When Hg3O2F2 in P2_1/c is calculated with DFT (r2SCAN), the principal component of the electric field gradient at the oxygen site is -6.61 ×10²¹ V/m², the O-site field-gradient asymmetry parameter is 0.52, the absolute value of the nuclear quadrupole coupling constant of oxygen is 4.09 MHz, the maximum oxygen nuclear quadrupole resonance (NQR) frequency is 1.17 MHz, the principal component of the electric field gradient at the fluorine site is 5.26 ×10²¹ V/m² and the F-site field-gradient asymmetry parameter is 0.20.